Calculated properties

## VMg5O6 [C2/m, no. 12]
r2SCAN+U results
stiffness coefficient c46: -7.2 GPa

## BiCo2Ti8 [C2/m, no. 12]
r2SCAN meta-GGA results
EFG Vzz (Co): 4.36 ×10²¹ V/m²
Co quadrupolar asymmetry parameter ηQ: 0.25
absolute value of eQV_zz/h at the cobalt nucleus: 44.3 MHz
Co NQR frequency ν_NQR (highest line): 9.44 MHz
EFG Vzz (Bi): -17.8 ×10²¹ V/m²
Bi quadrupolar asymmetry parameter ηQ: 0.48

## Ru2CoO6 [Cmmm, no. 65]
HSE06 hybrid DFT results
calculated VBM–CBM gap: 0.65 eV

## PtLa2As [Cmcm, no. 63]
r2SCAN+rVV10 results
atomic volume: 27.2 Å³/atom